Computed values

DFT (r2SCAN) gives the yttrium iron boride YFe5B2 (space group Immm, orthorhombic) a logarithmic volume derivative of the magnetic moment of 0.74 and a bulk modulus of elasticity of 167 GPa. DFT (r2SCAN) predicts that the europium silver antimonide EuAg4Sb2 (space group R-3m, rhombohedral) has a logarithmic volume derivative of the magnetic moment of 0.06 and a bulk modulus of elasticity of 57.9 GPa.